{"compound": "the gas-phase reaction TiCp(NMe2)3 + H2 → TiH(NMe2)3 + CpH", "method": "transition-state theory on CCSD(T)//PBE0-D3(BJ)", "remark": "not checked against measurements", "log10 of the reaction frequency per molecule (s⁻¹) in 100 Pa of co-reactant at 200 °C": -18.8, "log10 of the reaction frequency per molecule (s⁻¹) in 100 Pa of co-reactant at 300 °C": -14.8, "log10 of the reaction frequency per molecule (s⁻¹) in 100 Pa of co-reactant at 400 °C": -12.0}
{"compound": "gas-phase reaction Zr(NMe2)4 + NH3 → Zr(NH2)(NMe2)3 + HNMe2", "method": "transition-state theory on r2SCAN-D4//PBE0-D3(BJ)", "remark": "not checked against measurements; the saddle lies below the separated products; the barrier from the reactants' complex may be much higher", "log10 of the reaction frequency per molecule (s⁻¹) in 100 Pa of co-reactant at 200 °C": 0.7, "log10 of the reaction frequency per molecule (s⁻¹) in 100 Pa of co-reactant at 300 °C": 1.0, "log10 of the reaction frequency per molecule (s⁻¹) in 100 Pa of co-reactant at 400 °C": 1.2}
{"compound": "gas-phase reaction CoF2 + SiH4 → CoHF + SiH3F", "method": "transition-state theory on CCSD(T)//PBE0-D3(BJ)", "remark": "not checked against measurements; the program warned about an electronic state; oxidative addition wasn't searched", "log10 of the reaction frequency per molecule (s⁻¹) in 100 Pa of co-reactant at 200 °C": 4.4, "log10 of the reaction frequency per molecule (s⁻¹) in 100 Pa of co-reactant at 300 °C": 4.3, "log10 of the reaction frequency per molecule (s⁻¹) in 100 Pa of co-reactant at 400 °C": 4.3}
{"compound": "gas-phase reaction Si(OMe)4 + NH3 → Si(NH2)(OMe)3 + MeOH", "method": "transition-state theory on ωB97M-V//PBE0-D3(BJ)", "remark": "not checked against measurements; the barrier from the reactants' complex may be much higher", "log10 of the reaction frequency per molecule (s⁻¹) in 100 Pa of co-reactant at 200 °C": -11.3, "log10 of the reaction frequency per molecule (s⁻¹) in 100 Pa of co-reactant at 300 °C": -8.9, "log10 of the reaction frequency per molecule (s⁻¹) in 100 Pa of co-reactant at 400 °C": -7.2}
{"compound": "the gas-phase reaction ZnCl2 + H2O → ZnCl(OH) + HCl", "method": "transition-state theory on r2SCAN-D4//ωB97M-V", "remark": "not checked against measurements; the saddle lies below the separated products; the barrier from the reactants' complex may be much higher", "log10 of the reaction frequency per molecule (s⁻¹) in 100 Pa of co-reactant at 200 °C": -1.7, "log10 of the reaction frequency per molecule (s⁻¹) in 100 Pa of co-reactant at 300 °C": -0.1, "log10 of the reaction frequency per molecule (s⁻¹) in 100 Pa of co-reactant at 400 °C": 0.8}
{"compound": "gas-phase reaction MnCp2 + NH3 → MnCp(NH2) + CpH", "method": "transition-state theory on CCSD(T)//PBE0-D3(BJ)", "remark": "not checked against measurements; the saddle lies below the separated products; a ground state's spin is unsure; the barrier from the reactants' complex may be much higher", "log10 of the reaction frequency per molecule (s⁻¹) in 100 Pa of co-reactant at 200 °C": -6.4, "log10 of the reaction frequency per molecule (s⁻¹) in 100 Pa of co-reactant at 300 °C": -4.9, "log10 of the reaction frequency per molecule (s⁻¹) in 100 Pa of co-reactant at 400 °C": -3.9}
{"compound": "the gas-phase reaction MoH6 + NH3 → MoH5(NH2) + H2", "method": "transition-state theory on r2SCAN-D4//PBE0-D3(BJ)", "remark": "not checked against measurements; the reactants first form a complex; the barrier from the reactants' complex may be much higher", "log10 of the reaction frequency per molecule (s⁻¹) in 100 Pa of co-reactant at 200 °C": 6.4, "log10 of the reaction frequency per molecule (s⁻¹) in 100 Pa of co-reactant at 300 °C": 6.0, "log10 of the reaction frequency per molecule (s⁻¹) in 100 Pa of co-reactant at 400 °C": 5.7}
{"compound": "gas-phase reaction MoEt6 + NH3 → MoEt5(NH2) + C2H6", "method": "transition-state theory on ωB97M(2)//PBE0-D3(BJ)", "remark": "not checked against measurements; the barrier from the reactants' complex may be much higher", "log10 of the reaction frequency per molecule (s⁻¹) in 100 Pa of co-reactant at 200 °C": -8.6, "log10 of the reaction frequency per molecule (s⁻¹) in 100 Pa of co-reactant at 300 °C": -6.6, "log10 of the reaction frequency per molecule (s⁻¹) in 100 Pa of co-reactant at 400 °C": -5.2}
{"compound": "gas-phase reaction Pd(dmap)2 + H2O → Pd(OH)(dmap) + Hdmap", "system": "dmap: 1-dimethylamino-2-propoxo", "method": "transition-state theory on ωB97M-V//PBE0-D3(BJ)", "remark": "not checked against measurements; the saddle lies below the separated products; the barrier from the reactants' complex may be much higher", "log10 of the reaction frequency per molecule (s⁻¹) in 100 Pa of co-reactant at 200 °C": -8.2, "log10 of the reaction frequency per molecule (s⁻¹) in 100 Pa of co-reactant at 300 °C": -5.0, "log10 of the reaction frequency per molecule (s⁻¹) in 100 Pa of co-reactant at 400 °C": -2.7}
{"compound": "gas-phase reaction SiMe3(NMe2) + NH3 → SiMe2(NH2)(NMe2) + CH4", "method": "transition-state theory on ωB97M-V//PBE0-D3(BJ)", "remark": "not checked against measurements; the barrier from the reactants' complex may be much higher", "log10 of the reaction frequency per molecule (s⁻¹) in 100 Pa of co-reactant at 200 °C": -21.4, "log10 of the reaction frequency per molecule (s⁻¹) in 100 Pa of co-reactant at 300 °C": -17.3, "log10 of the reaction frequency per molecule (s⁻¹) in 100 Pa of co-reactant at 400 °C": -14.4}
{"compound": "gas-phase reaction SiMe(NMe2)3 + HF → SiF(NMe2)3 + CH4", "method": "transition-state theory on r2SCAN-D4//PBE0-D3(BJ)", "remark": "not checked against measurements; the barrier from the reactants' complex may be much higher", "log10 of the reaction frequency per molecule (s⁻¹) in 100 Pa of co-reactant at 200 °C": -12.5, "log10 of the reaction frequency per molecule (s⁻¹) in 100 Pa of co-reactant at 300 °C": -10.0, "log10 of the reaction frequency per molecule (s⁻¹) in 100 Pa of co-reactant at 400 °C": -8.2}
{"compound": "gas-phase reaction WH6 + H2O → WH5(OH) + H2", "method": "transition-state theory on ωB97M(2)//PBE0-D3(BJ)", "remark": "not checked against measurements; the reactants first form a complex; the barrier from the reactants' complex may be much higher", "log10 of the reaction frequency per molecule (s⁻¹) in 100 Pa of co-reactant at 200 °C": 6.6, "log10 of the reaction frequency per molecule (s⁻¹) in 100 Pa of co-reactant at 300 °C": 6.1, "log10 of the reaction frequency per molecule (s⁻¹) in 100 Pa of co-reactant at 400 °C": 5.7}
{"compound": "gas-phase reaction In(NEtMe)3 + H2S → In(NEtMe)2(SH) + HNEtMe", "method": "transition-state theory on CCSD(T)//ωB97M-V", "remark": "not checked against measurements; the reactants first form a complex; the barrier from the reactants' complex may be much higher", "log10 of the reaction frequency per molecule (s⁻¹) in 100 Pa of co-reactant at 200 °C": 4.7, "log10 of the reaction frequency per molecule (s⁻¹) in 100 Pa of co-reactant at 300 °C": 4.2, "log10 of the reaction frequency per molecule (s⁻¹) in 100 Pa of co-reactant at 400 °C": 3.8}
{"compound": "the gas-phase reaction AsCl3 + NH3 → AsCl2(NH2) + HCl", "method": "transition-state theory on ωB97M(2)//PBE0-D3(BJ)", "remark": "not checked against measurements; the barrier from the reactants' complex may be much higher", "log10 of the reaction frequency per molecule (s⁻¹) in 100 Pa of co-reactant at 200 °C": -1.1, "log10 of the reaction frequency per molecule (s⁻¹) in 100 Pa of co-reactant at 300 °C": -0.4, "log10 of the reaction frequency per molecule (s⁻¹) in 100 Pa of co-reactant at 400 °C": 0.1}
{"compound": "gas-phase reaction SiMe3(OMe) + NH3 → SiMe3(NH2) + MeOH", "method": "transition-state theory on r2SCAN-D4//PBE0-D3(BJ)", "remark": "not checked against measurements; the barrier from the reactants' complex may be much higher", "log10 of the reaction frequency per molecule (s⁻¹) in 100 Pa of co-reactant at 200 °C": -12.9, "log10 of the reaction frequency per molecule (s⁻¹) in 100 Pa of co-reactant at 300 °C": -10.3, "log10 of the reaction frequency per molecule (s⁻¹) in 100 Pa of co-reactant at 400 °C": -8.4}
{"compound": "the gas-phase reaction Ga(OtBu)3 + H2O → Ga(OH)(OtBu)2 + tBuOH", "method": "transition-state theory on r2SCAN-D4//PBE0-D3(BJ)", "remark": "not checked against measurements; the saddle lies below the separated products; the reactants first form a complex; the barrier from the reactants' complex may be much higher", "log10 of the reaction frequency per molecule (s⁻¹) in 100 Pa of co-reactant at 300 °C": 6.3, "log10 of the reaction frequency per molecule (s⁻¹) in 100 Pa of co-reactant at 400 °C": 5.8}
{"compound": "gas-phase reaction Ga(NEtMe)3 + H2O → Ga(NEtMe)2(OH) + HNEtMe", "method": "transition-state theory on CCSD(T)//PBE0-D3(BJ)", "remark": "not checked against measurements; the reactants first form a complex; the barrier from the reactants' complex may be much higher", "log10 of the reaction frequency per molecule (s⁻¹) in 100 Pa of co-reactant at 200 °C": 4.0, "log10 of the reaction frequency per molecule (s⁻¹) in 100 Pa of co-reactant at 300 °C": 3.6, "log10 of the reaction frequency per molecule (s⁻¹) in 100 Pa of co-reactant at 400 °C": 3.4}
{"compound": "gas-phase reaction Al(NEt2)3 + H2O → Al(NEt2)2(OH) + HNEt2", "method": "transition-state theory on ωB97M(2)//PBE0-D3(BJ)", "remark": "not checked against measurements; the saddle lies below the separated products; the reactants first form a complex; the barrier from the reactants' complex may be much higher", "log10 of the reaction frequency per molecule (s⁻¹) in 100 Pa of co-reactant at 300 °C": 6.2, "log10 of the reaction frequency per molecule (s⁻¹) in 100 Pa of co-reactant at 400 °C": 5.6}
{"compound": "gas-phase reaction Pt(MeCp)Me3 + SiH4 → Pt(MeCp)HMe2 + SiH3Me", "method": "transition-state theory on PBE0-D3(BJ)", "remark": "not checked against measurements; oxidative addition wasn't searched", "log10 of the reaction frequency per molecule (s⁻¹) in 100 Pa of co-reactant at 200 °C": -14.8, "log10 of the reaction frequency per molecule (s⁻¹) in 100 Pa of co-reactant at 300 °C": -11.8, "log10 of the reaction frequency per molecule (s⁻¹) in 100 Pa of co-reactant at 400 °C": -9.8}
{"compound": "the gas-phase reaction Ir(EtCp)(C2H4)2 + NH3 → Ir(NH2)(C2H4)2 + EtCpH", "method": "transition-state theory on PBE0-D3(BJ)", "remark": "not checked against measurements; the saddle lies below the separated products; the barrier from the reactants' complex may be much higher", "log10 of the reaction frequency per molecule (s⁻¹) in 100 Pa of co-reactant at 200 °C": -16.0, "log10 of the reaction frequency per molecule (s⁻¹) in 100 Pa of co-reactant at 300 °C": -12.9, "log10 of the reaction frequency per molecule (s⁻¹) in 100 Pa of co-reactant at 400 °C": -10.7}
{"compound": "gas-phase reaction Se(OEt)2 + NH3 → Se(NH2)(OEt) + EtOH", "method": "transition-state theory on ωB97M-V//PBE0-D3(BJ)", "remark": "not checked against measurements; the barrier from the reactants' complex may be much higher", "log10 of the reaction frequency per molecule (s⁻¹) in 100 Pa of co-reactant at 200 °C": -13.4, "log10 of the reaction frequency per molecule (s⁻¹) in 100 Pa of co-reactant at 300 °C": -10.6, "log10 of the reaction frequency per molecule (s⁻¹) in 100 Pa of co-reactant at 400 °C": -8.7}
{"compound": "the gas-phase reaction Ni(EtCp)2 + H2 → Ni(EtCp)H + EtCpH", "method": "transition-state theory on PBE0-D3(BJ)", "remark": "not checked against measurements; the saddle lies below the separated products; oxidative addition wasn't searched", "log10 of the reaction frequency per molecule (s⁻¹) in 100 Pa of co-reactant at 200 °C": -10.9, "log10 of the reaction frequency per molecule (s⁻¹) in 100 Pa of co-reactant at 300 °C": -8.3, "log10 of the reaction frequency per molecule (s⁻¹) in 100 Pa of co-reactant at 400 °C": -6.5}
{"compound": "gas-phase reaction Zn(iPr)2 + H2O → Zn(iPr)(OH) + C3H8", "method": "transition-state theory on ωB97M-V//PBE0-D3(BJ)", "remark": "not checked against measurements; the barrier from the reactants' complex may be much higher", "log10 of the reaction frequency per molecule (s⁻¹) in 100 Pa of co-reactant at 200 °C": -6.1, "log10 of the reaction frequency per molecule (s⁻¹) in 100 Pa of co-reactant at 300 °C": -4.6, "log10 of the reaction frequency per molecule (s⁻¹) in 100 Pa of co-reactant at 400 °C": -3.5}
{"compound": "the gas-phase reaction TiCp2Me2 + H2O → TiCp2Me(OH) + CH4", "method": "transition-state theory on ωB97M(2)//PBE0-D3(BJ)", "remark": "not checked against measurements; the barrier from the reactants' complex may be much higher", "log10 of the reaction frequency per molecule (s⁻¹) in 100 Pa of co-reactant at 200 °C": -7.0, "log10 of the reaction frequency per molecule (s⁻¹) in 100 Pa of co-reactant at 300 °C": -5.5, "log10 of the reaction frequency per molecule (s⁻¹) in 100 Pa of co-reactant at 400 °C": -4.4}
{"compound": "gas-phase reaction Hf(OtBu)4 + NH3 → Hf(NH2)(OtBu)3 + tBuOH", "method": "transition-state theory on ωB97M(2)//PBE0-D3(BJ)", "remark": "not checked against measurements; the saddle lies below the separated products; the barrier from the reactants' complex may be much higher", "log10 of the reaction frequency per molecule (s⁻¹) in 100 Pa of co-reactant at 200 °C": -4.5, "log10 of the reaction frequency per molecule (s⁻¹) in 100 Pa of co-reactant at 300 °C": -3.8, "log10 of the reaction frequency per molecule (s⁻¹) in 100 Pa of co-reactant at 400 °C": -3.3}
{"compound": "gas-phase reaction Ta(OMe)5 + H2O → Ta(OH)(OMe)4 + MeOH", "method": "transition-state theory on CCSD(T)//PBE0-D3(BJ)", "remark": "not checked against measurements; the saddle lies below the separated products; the reactants first form a complex; the barrier from the reactants' complex may be much higher", "log10 of the reaction frequency per molecule (s⁻¹) in 100 Pa of co-reactant at 200 °C": 3.5, "log10 of the reaction frequency per molecule (s⁻¹) in 100 Pa of co-reactant at 300 °C": 3.2, "log10 of the reaction frequency per molecule (s⁻¹) in 100 Pa of co-reactant at 400 °C": 3.0}
{"compound": "gas-phase reaction Zr(MeCp)2Me(OMe) + NH3 → Zr(MeCp)2(NH2)(OMe) + CH4", "method": "transition-state theory on ωB97M(2)//PBE0-D3(BJ)", "remark": "not checked against measurements; the barrier from the reactants' complex may be much higher", "log10 of the reaction frequency per molecule (s⁻¹) in 100 Pa of co-reactant at 200 °C": -8.6, "log10 of the reaction frequency per molecule (s⁻¹) in 100 Pa of co-reactant at 300 °C": -6.7, "log10 of the reaction frequency per molecule (s⁻¹) in 100 Pa of co-reactant at 400 °C": -5.3}
{"compound": "gas-phase reaction Zn(dmap)2 + H2O → Zn(OH)(dmap) + Hdmap", "system": "dmap: 1-dimethylamino-2-propoxo", "method": "transition-state theory on ωB97M-V//PBE0-D3(BJ)", "remark": "not checked against measurements; the saddle lies below the separated products; the reactants first form a complex; the barrier from the reactants' complex may be much higher", "log10 of the reaction frequency per molecule (s⁻¹) in 100 Pa of co-reactant at 200 °C": 4.6, "log10 of the reaction frequency per molecule (s⁻¹) in 100 Pa of co-reactant at 300 °C": 4.4, "log10 of the reaction frequency per molecule (s⁻¹) in 100 Pa of co-reactant at 400 °C": 4.1}
{"compound": "gas-phase reaction TaH5 + HF → TaH4F + H2", "method": "transition-state theory on r2SCAN-D4//PBE0-D3(BJ)", "remark": "not checked against measurements; the reactants first form a complex; the barrier from the reactants' complex may be much higher; at the collision or kT/h limit", "log10 of the reaction frequency per molecule (s⁻¹) in 100 Pa of co-reactant at 200 °C": 7.0, "log10 of the reaction frequency per molecule (s⁻¹) in 100 Pa of co-reactant at 300 °C": 6.9, "log10 of the reaction frequency per molecule (s⁻¹) in 100 Pa of co-reactant at 400 °C": 6.9}
{"compound": "gas-phase reaction AlMeCl2 + HF → AlMeFCl + HCl", "method": "transition-state theory on CCSD(T)//PBE0-D3(BJ)", "remark": "not checked against measurements; the saddle lies below the separated products; the reactants first form a complex; the barrier from the reactants' complex may be much higher", "log10 of the reaction frequency per molecule (s⁻¹) in 100 Pa of co-reactant at 200 °C": 6.5, "log10 of the reaction frequency per molecule (s⁻¹) in 100 Pa of co-reactant at 300 °C": 5.9, "log10 of the reaction frequency per molecule (s⁻¹) in 100 Pa of co-reactant at 400 °C": 5.5}
{"compound": "gas-phase reaction Hf(MeCp)2Me(OMe) + NH3 → Hf(MeCp)Me(NH2)(OMe) + MeCpH", "method": "transition-state theory on ωB97M(2)//PBE0-D3(BJ)", "remark": "not checked against measurements; the barrier from the reactants' complex may be much higher", "log10 of the reaction frequency per molecule (s⁻¹) in 100 Pa of co-reactant at 200 °C": -13.8, "log10 of the reaction frequency per molecule (s⁻¹) in 100 Pa of co-reactant at 300 °C": -11.0, "log10 of the reaction frequency per molecule (s⁻¹) in 100 Pa of co-reactant at 400 °C": -9.0}
{"compound": "gas-phase reaction TaH5 + NH3 → TaH4(NH2) + H2", "method": "transition-state theory on PBE0-D3(BJ)//ωB97M-V", "remark": "not checked against measurements; the reactants first form a complex; the barrier from the reactants' complex may be much higher", "log10 of the reaction frequency per molecule (s⁻¹) in 100 Pa of co-reactant at 400 °C": 6.5}